Ga-on-As substitution close to the Al2O3/In0.5Ga0.5As(001) interface, In0.5Ga0.5As cation-terminated, at 2.6 Å into In0.5Ga0.5As off interface 1, the cation-terminated In0.5Ga0.5As (001) upper face bordering Al2O3, with bonds to 2 Ga and 2 In | HSE (remark: one site in one model; this method missed its lab check) | 69Ga isotropic hyperfine interaction at the main spin-bearing atom, charge state -1: 129.8 MHz
near-interface V_Ga at HfO2/GaAs(110), GaAs side of interface 2, 7.1 Å in, lower GaAs (110) face against HfO2, 4 As first neighbours | HSE (remark: one site in one model; the defect moves or rebonds away from this site; this method missed its lab check) | 69Ga isotropic hyperfine interaction at the main spin-bearing atom, charge state +2: 1172.1 MHz
V_N–2H complex near the Al2O3/Al0.25Ga0.75N(0001) interface, 1.5 Å inside Al0.25Ga0.75N from interface 1, Al2O3/Al0.25Ga0.75N on the (0001) Ga face | HSE (remark: one site in one model; its depth differs with its charge; this method missed its lab check) | 69Ga isotropic hyperfine interaction at the main spin-bearing atom, charge state +2: 1045.7 MHz